Calculated properties

1. Si(110) surface with each topmost Si atom bonded to one H atom, etch step (*Si)(*SiH)2Si(NH2) + HF(g) → (*Si)(*SiH)SiF(NH2) + *SiH2 (HF breaking the Si-Si chain bond), A<sub>cell</sub> = 1.25 nm²: r²SCAN+rVV10 (remark: this method missed its lab check on barriers) forward barrier from the adsorbed state 1.97 eV, saddle-point energy relative to the separated-reactant asymptote 1.45 eV, backward barrier 1.58 eV
2. H/Ge(100)-(2×1) with H-Ge-Ge-H dimers, etch step (*Ge)2(*GeH)Ge• + C2F6(g) → (*Ge)2(*GeH)GeF + CF3(CF2)(g) (the dangling bond taking F from C2F6), A<sub>cell</sub> = 1.28 nm²: r²SCAN+rVV10 (remark: this method missed its lab check on barriers; semilocal DFT tends to lower or remove radicals' barriers) forward barrier from the adsorbed state 1.32 eV, saddle-point energy relative to the separated-reactant asymptote 1.07 eV, reverse barrier from the adsorbed products 0.86 eV, overall reaction barrier, taken as the greatest climb from any state to a later one on the energy profile including desorption 1.32 eV
3. H-covered AlN(0001) surface, reaction H* + H* → H2(g) (recombinative desorption) at two neighbouring top atoms (Al-H and Al-H), θ(H) = 3/4 of atop sites, 1.00 nm² surface cell: r²SCAN+rVV10 (remark: this method missed its lab check on barriers; a higher saddle may lie on the way) activation energy 2.25 eV, reverse reaction barrier, measured from an intermediate 0.33 eV, overall barrier for reaction and desorption, taken as the largest uphill energy difference from any earlier to any later state 2.64 eV
4. hydroxylated monoclinic HfO2(-111), with 2.3 terminal OH and 2.3 bridging OH per nm², reaction O-Sn(NMe2)3* + H2O → O-Sn(NMe2)2(OH)* + HNMe2 (co-reactant's ligand exchange; following O-H* + Sn(NMe2)4 → O-Sn(NMe2)3* + HNMe2; the grafted Sn is bonded to two O of the surface), 1.31 nm² cell: rev-vdW-DF2//r²SCAN+rVV10 (remark: r2SCAN+rVV10 missed its lab check on barriers; a higher saddle may lie on the way; the barrier may be largely the molecule's release from another site) E<sub>a</sub> (relative to the adsorbed state) 1.10 eV, ΔE<sub>TS</sub> with reactants at infinite separation as reference -0.10 eV, reverse barrier from the adsorbed products 0.67 eV
5. clean Si0.5Ge0.5(001)-2×1, strained to the lattice of Si (−2.0%), reaction AsH3(g) → AsH2* + H* (dissociative adsorption; AsH2 goes to the Si atom and H to the Ge atom) at the two atoms of one dimer (bare Si and bare Ge), 2.36 nm² cell: r²SCAN+rVV10 (remark: this method missed its lab check on barriers; one random arrangement of the alloy) E<sub>a</sub> (relative to the adsorbed state) 0.68 eV, ΔE<sub>TS</sub> with reactants at infinite separation as reference -0.29 eV, reverse activation barrier E<sub>a</sub>(rev) 1.70 eV
6. α-cristobalite SiO2(101) with 4.9 single silanols per nm², reaction Sn-O-H* + Ti(OMe)4 → Sn-O-Ti(OMe)3* + MeOH (next cycle's ligand exchange; following O-H* + SnCl4 → O-SnCl3* + HCl and then O-SnCl3* + H2O → O-SnCl2(OH)* + HCl and then O-SnCl2(OH)* + H2O → O-SnCl(OH)2* + HCl and then O-SnCl(OH)2* + H2O → O-Sn(OH)3* + HCl; the grafted Sn is bonded to one O and one OH of the surface), 1.63 nm² cell: HSE06-D3(BJ)//r²SCAN+rVV10 (remark: r2SCAN+rVV10 missed its lab check on barriers; a lower path may exist; other bonds change too; the starting surface has a lower form) forward barrier from the adsorbed state 0.84 eV, saddle-point energy relative to the reactant asymptote -1.05 eV, reverse barrier from the adsorbed products 0.30 eV, overall barrier for reaction and desorption, taken as the largest uphill energy difference from any earlier to any later state 1.50 eV
7. α-Al<sub>2</sub>O<sub>3</sub>(0001), hydroxylated, 15.3 bridging OH groups/nm², reaction (O)2AlMe* + H2O → (O)2Al(OH)* + CH4 (co-reactant's ligand exchange; following O-H* + AlMe3 → O-AlMe2* + CH4 and then O-H* + O-AlMe2* → (O)2AlMe* + CH4; the grafted Al is bonded to two O and one OH of the surface), in-plane supercell area 1.37 nm²: HSE06-D3(BJ)//r²SCAN+rVV10 (remark: r2SCAN+rVV10 missed its lab check on barriers) E<sub>a</sub> (relative to the adsorbed state) 1.23 eV, ΔE<sub>TS</sub> with reactants at infinite separation as reference 0.57 eV, reverse barrier from the adsorbed products 2.21 eV
8. β-Si3N4(0001) with 6.0 NH2 and 6.0 NH per nm², reaction N-SiCl3* + NH2 → N-SiCl2(NH2)* + Cl (ligand's substitution by a radical; following N-H* + SiCl4 → N-SiCl3* + HCl; the grafted Si is bonded to one NH of the surface), 1.50 nm² cell: RPBE//r²SCAN+rVV10 (remark: not checked against measurements) ΔE‡ (from the start of the path) 0.56 eV, ΔE<sub>TS</sub> with reactants at infinite separation as reference 0.50 eV, reverse barrier from the adsorbed products 1.60 eV, energetic span of the reaction path, desorption included (largest rise from any state to a later one) 1.21 eV
9. clean (110) facet of rutile-structured SnO<sub>2</sub>, ligand transfer O* + Hacnac → O-H* + acnac* (acnac = 4-iminopent-2-en-2-olate), which hands acnac to a top Sn atom (originally bonded to 5 O), 1.29 nm² slab cell: RPBE//r²SCAN+rVV10 (remark: not checked against measurements; sensitive to the slab's thickness) activation energy E<sub>a</sub>, referenced to the adsorbed state 0.23 eV, saddle-point energy relative to the separated reactants -0.41 eV, barrier height for the reverse reaction 0.40 eV
10. adsorbate-free rutile GeO<sub>2</sub>(110), etch step COF2(g) → COF (on 1 O) + F (on 1 Ge) (COF2 breaking its C-F bond), A<sub>cell</sub> = 1.07 nm²: HSE06-D3(BJ)//r²SCAN+rVV10 (remark: not checked against measurements; sensitive to the slab's thickness) forward barrier from the adsorbed state 0.84 eV, saddle-point energy relative to the separated-reactant asymptote 0.15 eV, backward barrier 1.65 eV, overall reaction barrier, taken as the greatest climb from any state to one after it 0.84 eV
11. bare monoclinic ZrO2(-111), reaction WF5* → WF4* + F* (further dissociation; following WF6 → WF5* + F*; the grafted W is bonded to two O of the surface), 1.33 nm² cell: r²SCAN+rVV10 (remark: not checked against measurements) activation barrier 0.39 eV, reverse activation barrier E<sub>a</sub>(rev) 0.47 eV
12. hydroxylated (111) surface of bixbyite-type In<sub>2</sub>O<sub>3</sub>, bearing 3.4 bridging OH groups per square nanometre, reaction O-H* + InMe2(dmp) → O-InMe(dmp)* + CH4 (first ligand exchange; dmp = 3-dimethylaminopropyl), in-plane supercell area 1.78 nm²: rev-vdW-DF2//r²SCAN+rVV10 (remark: r2SCAN+rVV10 missed its lab check on barriers; a higher saddle may lie on the way) E<sub>a</sub> (relative to the adsorbed state) 0.64 eV, ΔE<sub>TS</sub> with reactants at infinite separation as reference -0.56 eV, reverse barrier from the adsorbed products 1.18 eV, energetic span of the reaction path, desorption included (largest rise from any state to a later one) 0.64 eV
13. otherwise adsorbate-free β2(2×4) InAs(001), reaction H2(g) + Cl* → H* + HCl(g) (exchange with a surface group; the molecule's H atom bonds to the surface group's Cl atom, and the rest of the molecule stays on the surface) at a surface In atom at the trench's edge, As-H at a neighbouring site, 2.96 nm² periodic surface cell: HSE06-D3(BJ)//r²SCAN+rVV10 (remark: not checked against measurements) E<sub>a</sub> (relative to the adsorbed state) 1.08 eV, ΔE<sub>TS</sub> with reactants at infinite separation as reference 0.98 eV, reverse barrier from the adsorbed products 0.12 eV, energetic span of the reaction path, desorption included (largest rise from any state to a later one) 1.31 eV
14. bare (110) facet of InP, etch step *PH2 + *PH → *P + PH3(g) (PH3 forming from PH2 and a neighbouring PH; once the site has reacted with 3 HBr), 1.47 nm² slab cell: r²SCAN+rVV10 (remark: not checked against measurements; a higher saddle may lie on the way; the initial surface may have a lower form; the reference surface relaxed to a lower form; the saddle covers only a later part of the step) activation barrier 0.90 eV
15. otherwise H-covered diamond(001)-2×1, reaction Br* + H* → HBr(g) (recombinative desorption) at the two atoms of one dimer (C-Br and C-H), in-plane supercell area 1.01 nm²: r²SCAN+rVV10 (remark: this method missed its lab check on barriers; a higher saddle may lie on the way; a lower path may exist; the products lie above the transition state; the saddle covers only part of the step; the saddle may be that of another motion; the surface rearranged as it relaxed) activation barrier 2.88 eV, energetic span of the reaction path, desorption included (largest rise from any state to a later one) 3.28 eV
16. GaN(0001), with NH2 on three in four of the top Ga atoms and NH3 on the rest, etch step *Ga + *NH2 + HBr(g) → *Ga-Br + NH3(g) (HBr turning NH2 into NH3), 1.05 nm² cell: r²SCAN+rVV10 (remark: not checked against measurements; a higher saddle may lie on the way; the polar slab has an unscreened field; the saddle covers only a later part of the step; the saddle may be that of another motion) ΔE‡ relative to the initial state 1.17 eV, saddle-point energy relative to the separated reactants 0.09 eV